First-principles data

When the band of the O-H stretch of hydrogen-bonded OH bonded to Si (the higher in wavenumber of 2 such; one mode per cell) at the reacting site after the step O-H* + HfCl4 → O-HfCl3* + HCl on α-quartz SiO<sub>2</sub>(10-10) with a vicinal silanol density of 7.6 nm⁻² (cell covering 1.3 square nanometres) is calculated with PBEsol (remark: the product may have lower forms), the mean length of the stretching bonds is 0.991 Å.